r²SCAN with HSE06's shift gives 50.9SiO2·13.9Al2O3·27.9ZrO2·7.3B2O3 glass (remark: a learned potential made the glass) a calculated Eg (Tauc) of 5.62 eV and a refractive index at 633 nm of 1.648.
r²SCAN with HSE06's shift gives 73.4ZrO2·16.5Nb2O5·10.1Al2O3 glass (remark: a learned potential made the glass) a calculated Eg (Tauc) of 4.39 eV and a refractive index at 633 nm of 2.150.
r²SCAN with HSE06's shift predicts that 42.9Al2O3·37.1ZrO2·20MgO glass (remark: a learned potential made the glass) has a calculated Eg (Tauc) of 5.40 eV and a refractive index at 633 nm of 1.831.
r²SCAN with HSE06's shift predicts that Ge15Sb16Te62Se7 glass (remark: a learned potential made the glass; this method failed a lab check: Tauc gap, between like materials) has a calculated Eg (Tauc) of 0.611 eV.
r²SCAN with HSE06's shift gives amorphous Si71Li17Na12 oxide (remark: a learned potential made the glass) a calculated Eg (Tauc) of 6.63 eV and a refractive index at 633 nm of 1.495.
r²SCAN with HSE06's shift predicts that Ge23Si29Se24S24 glass (remark: a learned potential made the glass; this method failed a lab check: Tauc gap, between like materials) has a calculated Eg (Tauc) of 1.46 eV.
r²SCAN with HSE06's shift predicts that Ge21As13Te45Se21 glass (remark: a learned potential made the glass; this method failed a lab check: Tauc gap, between like materials) has a calculated Eg (Tauc) of 0.815 eV.
r²SCAN with HSE06's shift gives As36Sb33Te31 glass (remark: a learned potential made the glass; this method failed a lab check: Tauc gap, between like materials) a calculated Eg (Tauc) of 0.432 eV.